Computed values

We ran r2SCAN+rVV10 shifted to the HSE06 gap on Cs2KRuCl6 (Fm-3m) and found that its zero-frequency electronic refractive index is 1.78, its high-frequency dielectric constant is 3.15, its n(589 nm) is 1.91, its direct-transition absorption onset at α = 1 × 10⁴ cm⁻¹ is 2.19 eV, its theoretical onset energy in excess of the band gap Eg is 0.16 eV and its direct-transition absorption onset at α = 10 × 10⁴ cm⁻¹ is 2.32 eV.

When monoclinic CuAu₅ (C2/m) is calculated with DFT-r2SCAN, the ε1 at 633 nm is -8.5 and the Im(ε) at 633 nm is 4.6.

We ran DFT-r2SCAN on hexagonal Pd₆In₂P (P-62m) and found that its K0 is 150 GPa.

We ran DFT-r2SCAN on hexagonal La₃RhAg₂In₃ (P-62m) and found that its dNN(Rh–In) is 2.87 Å, its dNN(Ag–In) is 2.99 Å and its dNN(La–Rh) is 3.04 Å.